{"compound": "initially bare Al(111), then modified (added Cl: 7.3 per nm²)", "system": "recoil ejection of Cl from the surface, kick along the outward normal to the Cl atom, which has 1 Cl-Al bond to the surface and is outermost, 0.83 nm² cell at 0 K", "method": "DFT-r2SCAN", "initial length of the Cl–Al bond to the surface [Å]": 2.08, "Bader charge on the kicked Cl atom before the kick [e]": -0.80, "mean partial charge from Bader analysis on the aluminum attached to it before momentum transfer [e]": 2.38}